DFT results

Compound & Symmetry & Case & Method & Remark & Result \\
\hline
amorphous 4:2:3 indium-gallium-zinc oxide & - & O atom (bonded to 4 In; 2.74 Å from the defect) at an O vacancy holding one H (charge +1; as H on metal; the missing O was bonded to 3 In and 1 Zn; nearest metals In at 1.9 Å, Zn at 2.0 Å, In at 2.5 Å, In at 3.1 Å and Zn at 3.5 Å) & r²SCAN & such values missed their lab check; a learned potential made the glass & ¹⁷O quadrupole coupling C_Q (eQV_zz/h) -2.36 MHz; EFG tensor asymmetry 0.54 \\
hydroxylated monoclinic HfO2(-111), with 2.3 terminal OH and 2.3 bridging OH per nm² & - & band of the antisymmetric C-O stretch of O bonded to C and Hf (one mode per cell) at the reacting site after the step OH* + CF3COOH → O2CCF3* + H2O, 1.3 nm² cell & r²SCAN+rVV10 & such values missed their lab check in r2SCAN+rVV10; the product may have lower forms & wave number (harmonic) 1657 cm^-1; harmonic frequency with H replaced by D 1657 cm^-1 \\
clean Mo(110) & - & tetrakis(dimethylamido)hafnium adsorbed on a full inhibitor layer of ethanol (bound by EtOH → C2H5O* + ½ H2; 5.9 per nm²), less one molecule per cell,, slab cell with a surface area of 1.54 nm² & r²SCAN+rVV10 & the reference layer relaxed to a lower form & nearest-neighbour distance from the molecule's Hf to inhibitor H 3.21 angstrom; z-position of the precursor Hf relative to the top heavy atom of the undisturbed layer 3.3 angstrom; total Bader charge of the adsorbed molecule 0.02 e \\
yttrium-doped wurtzite AlN (4.17% of cation sites) & - & zero stress, single Al₄₆Y₂N₄₈ SQS, monodomain state & r²SCAN+rVV10 & not checked against measurements & piezoelectric tensor component e33 1.59 C m⁻²; piezoelectric tensor component e31 -0.63 C m⁻²; piezoelectric tensor component e15 -0.35 C m⁻²; substrate-clamped piezoelectric coefficient (e31,f) -1.13 C m⁻² \\
Al,Ta-codoped polar orthorhombic Hf₀.₅Zr₀.₅O₂ (Pca2₁) with 6.25% Al and 6.25% Ta on the cation sites & - & stress-free, one Hf₁₄Zr₁₄Al₂Ta₂O₆₄ SQS, monodomain, 1 = long axis, 3 = polarization direction with fluorite as the nonpolar reference & r²SCAN+rVV10 & not checked against measurements & piezoelectric strain constant d33 -2.3 pm/V; piezoelectric strain constant d31 -5.7 pm/V; piezoelectric strain constant d32 -2.1 pm/V; piezoelectric strain constant d15 -5.0 pm/V; piezoelectric strain constant d24 8.7 pm/V; effective thin-film piezoelectric constant d33,f, clamped in plane, along c -4.35 pm/V \\
gas-phase reaction [ZnHEt]2 → 2 ZnHEt & - & - & ωB97M(2)//PBE0-D3(BJ) & not checked against measurements & enthalpy of dissociation at 298 K 45.4 kJ mol⁻¹ \\
Ta & #229 & substitutional Pd (Pd_Ta) & r²SCAN & - & Ω_rel (supercell size: 216 sites) -4.1 Å^3; d_min(defect–Ta) 2.87 angstrom; Q_Bader(Pd), defect atom -1.33 e \\
amorphous InGaZnO₄ & - & O atom (bonded to 2 In, 1 Ga and 1 Zn; 2.80 Å from the defect) at interstitial H (charge +1; as a hydroxyl; nearest metals Zn at 2.5 Å, Ga at 2.5 Å, In at 2.6 Å, Zn at 2.6 Å and In at 2.9 Å) & LAK on r²SCAN geometries & such values missed their lab check; a learned potential made the glass; includes a lasting rearrangement of the glass & ¹⁷O quadrupole coupling C_Q (eQV_zz/h) 1.82 MHz \\